LDA gives trigonal ScLaH2ClI3 (P3m1) (remark: doubtful: it includes the strain energy of another functional's geometry) a ΔH_f of -1.54 eV atom⁻¹.

r2SCAN predicts that monoclinic Ag2CaGeS3Se (P21) has a ΔH_f of -0.83 eV atom⁻¹.

PET-OMat-S (machine-learned potential) gives GdCu2Al3 (P6/mmm) a ΔH_f of -0.44 eV atom⁻¹.

MACE-MPA-0 (machine-learned potential) gives KAsS3 (Immm) a ΔH_f of -0.45 eV atom⁻¹.

r2SCAN gives orthorhombic CoRuMo (Amm2) a ΔH_f of 0.15 eV atom⁻¹.

r2SCAN-L gives trigonal AlZnNi4Zr2 (P-3m1) a ΔH_f of -0.53 eV atom⁻¹.

PBEsol predicts that B13N2 (R-3m) has a ΔH_f of -0.24 eV atom⁻¹.

r2SCAN predicts that tetragonal AlLiPdSc (I-4m2) has a ΔH_f of -0.69 eV atom⁻¹.

SG4 gives Sn2TiS4Se2 (C2/m) (remark: doubtful: it includes the strain energy of another functional's geometry) a ΔH_f of -0.62 eV atom⁻¹.

r2SCAN gives monoclinic ZnSn2Pb3S6 (C2/m) a ΔH_f of -0.58 eV atom⁻¹.

PET-OMat-S (machine-learned potential) predicts that cubic SnIrTiLi (F-43m) has a ΔH_f of -0.69 eV atom⁻¹.

r2SCAN+rVV10 gives hexagonal Sn4SiC3 (P-6m2) a ΔH_f of 1.42 eV atom⁻¹.

HSE06 predicts that tetragonal Ga2In3P5 (P4/mmm) (remark: doubtful: it includes the strain energy of another functional's geometry) has a ΔH_f of 0.12 eV atom⁻¹.

PET-OMat-S (machine-learned potential) predicts that orthorhombic InCr2MoB4 (Pmmm) has a ΔH_f of -0.24 eV atom⁻¹.

PBEsol gives rhombohedral Fe6Co (R-3m) a ΔH_f of 0.08 eV atom⁻¹.

BEEF-vdW predicts that In6GaAs6Sb (R3m) has a ΔH_f of -0.19 eV atom⁻¹.